[rev-vdW-DF2//r2SCAN+rVV10] HBr adsorbed on Si(100)-(2×1) with one NH₂ and one H per dimer, all NH₂ on the same side of the row, coverage 0.85 per nm², reacted: split into Br (unbound) and H (on N), 1 Br-H bond opened (remark: not checked against measurements; other products may be lower): reactive adsorption energy from the gas (negative if exothermic) = -1.02 eV
[transition-state theory on HSE06-D3(BJ)//r2SCAN+rVV10] α-cristobalite SiO2(101) with 4.9 single silanols per nm², reaction O-SiH(NMe2)2* + H2O + H2O → O-SiH(NMe2)(OH)* + HNMe2 + H2O (co-reactant's ligand exchange; following O-H* + SiH(NMe2)3 → O-SiH(NMe2)2* + HNMe2; the grafted Si is bonded to one O of the surface), 1.63 nm² cell (remark: r2SCAN+rVV10 missed its lab check on barriers; the products lie above the transition state): common logarithm of the rate constant in s⁻¹ for the adsorbed reactant to cross the barrier at 100 °C = -4.1, common logarithm of the rate constant in s⁻¹ for the adsorbed reactant to cross the barrier at 200 °C = -1.0, common logarithm of the rate constant in s⁻¹ for the adsorbed reactant to cross the barrier at 300 °C = 1.0, common logarithm of the rate constant in s⁻¹ for the adsorbed reactant to cross the barrier at 400 °C = 2.4